DFT-r2SCAN run on fluorine substituting for oxygen in amorphous InGaZnO4, charge +1, as a fluoride ion, with F bonded to Ga at 2.01 Å, In at 2.34 Å, In at 2.42 Å, Zn at 2.43 Å (remark: a learned potential made the glass) finished: harmonic wavenumber of the highest localised defect vibration (host immobilised) = 337 1/cm, Bader effective charge of that F = -0.81 e
DFT-r2SCAN run on F on O's site in amorphous In-Ga-Zn oxide (In:Ga:Zn = 1:3:6), charge +1, as a fluoride ion, with F bonded to Zn at 1.98 Å, Zn at 2.04 Å, Zn at 2.23 Å (remark: a learned potential made the glass) finished: harmonic wavenumber of the highest localised defect vibration (host immobilised) = 398 1/cm, Bader effective charge of that F = -0.79 e
DFT-r2SCAN run on Cl on O's site in amorphous In-Ga oxide (In:Ga = 1:1), charge -1, as a chloride ion, with two electrons trapped near it, with Cl bonded to In at 2.45 Å, In at 2.47 Å, Ga at 2.67 Å, Ga at 2.67 Å (remark: a learned potential made the glass) finished: harmonic wavenumber of the highest localised defect vibration (host immobilised) = 309 1/cm, Bader effective charge of that Cl = -0.64 e
DFT-r2SCAN run on Cl_O defect in a-Ga-Zn-O (Ga/Zn = 2/1), charge -1, as a chloride ion, with two electrons trapped near it, with Cl bonded to Zn at 2.38 Å, Ga at 2.51 Å, Zn at 2.53 Å, Ga at 2.68 Å (remark: a learned potential made the glass; in a larger cell the conduction band may take its electrons) finished: harmonic wavenumber of the highest localised defect vibration (host immobilised) = 250 1/cm, Bader effective charge of that Cl = -0.65 e
DFT-r2SCAN run on Cl_O defect in a-In-Zn-O (In/Zn = 5/1), charge +1, as a chloride ion, with Cl bonded to In at 2.45 Å, In at 2.59 Å, In at 2.83 Å (remark: a learned potential made the glass) finished: harmonic wavenumber of the highest localised defect vibration (host immobilised) = 291 1/cm, Bader effective charge of that Cl = -0.63 e